DFT results

Q: What does r²SCAN+rVV10 give for Rb<sub>2</sub>SrCl<sub>6</sub> (space group C2/m)?
A: The energy spacing of the two uppermost valence bands is 0.00 eV.

Q: What does r²SCAN+rVV10 give for C<sub>4</sub>H<sub>2</sub>Cl<sub>2</sub>N<sub>4</sub>O<sub>2</sub> (space group C2/c)?
A: The energy spacing of the two uppermost valence bands is 0.00 eV.

Task: estimate the r²SCAN result for KDy(SO<sub>4</sub>)<sub>2</sub>·H<sub>2</sub>O (space group P2<sub>1</sub>/c).
Answer: energy spacing of the two uppermost valence bands 0.00 eV

Q: What does r²SCAN give for HgAu<sub>2</sub>F<sub>8</sub> (space group P4/mcc)?
A: The energy spacing of the two uppermost valence bands is 0.00 eV.

Task: estimate the r²SCAN result for Dy3CuGeS7 (space group P63).
Answer: energy spacing of the two uppermost valence bands 0.00 eV

Task: estimate the r²SCAN+rVV10 result for LiBBr<sub>4</sub> (space group P-42c).
Answer: energy spacing of the two uppermost valence bands 0.12 eV

Task: estimate the r²SCAN+rVV10 result for C8H23AgN2O5 (space group No. 2).
Answer: energy spacing of the two uppermost valence bands 0.00 eV

Task: estimate the r²SCAN result for K<sub>2</sub>Ca<sub>2</sub>Ge<sub>2</sub>O<sub>7</sub> (space group P-31m).
Answer: energy spacing of the two uppermost valence bands 0.00 eV